Computed values

a-InGaZnO4 (low density, 4.75 g/cc), O vacancy holding one H (charge 0; as H on metal; the missing O was bonded to 2 In and 1 Ga; nearest metals Ga at 1.8 Å, In at 2.3 Å, Zn at 2.9 Å, In at 3.0 Å and Ga at 3.1 Å); LAK on r2SCAN geometries (remark: not checked against measurements; a learned potential made the glass; this form is never the stable one in HSE06); standard deviation of the full EPR spectrum due to In, Ga and H hyperfine splittings: 754.1 mT; rms width of the whole ESR spectrum from In, Ga and H hyperfine coupling with the dominant nucleus omitted: 19.8 mT; spin PR (fraction of the ~170-atom supercell): 0.020